[PET-OMat-S (machine-learned potential)] SrMnTeO6 (11-20) surface (P312), 7.6 Å film: E_surf = 1.14 J/m^2
[hybrid DFT (HSE06)] Ra2MgF6 (100) surface (I4/mmm), 8.2 Å film: E_surf = 0.43 J/m^2
[rev-vdW-DF2] CrRu2 (100) surface (Pnma), 10.3 Å film (remark: doubtful: it includes the strain energy of another functional's geometry): E_surf = 3.32 J/m^2
[PBEsol+D3] CuGa2AsSe2 (010) surface (Cmc21), 6.8 Å film (remark: doubtful: it includes the strain energy of another functional's geometry): E_surf = 0.50 J/m^2
[DFT (r2SCAN)] Mg4ZrZn5 (110) surface (P4/mmm), 4.5 Å film: E_surf = 0.96 J/m^2
[mBEEF] CaMgIn (P4/nmm), (001) surface, 16.4 Å film (remark: doubtful: it includes the strain energy of another functional's geometry): E_surf = 0.49 J/m^2
[optPBE-vdW] Ba2InO3F (100) surface (P4/nmm), 4.2 Å film (remark: doubtful: it includes the strain energy of another functional's geometry): E_surf = 0.77 J/m^2
[TM] RuWO5 (Amm2), (110) surface, 5.4 Å film (remark: doubtful: it includes the strain energy of another functional's geometry): E_surf = 0.62 J/m^2